- Sc6ZnS2 (space group P-62c): WC (remark: doubtful: it includes the strain energy of another functional's geometry) energy measured from that of the P6̄2m ordering with an unlike-pair fraction of 0% -44.91 meV per atom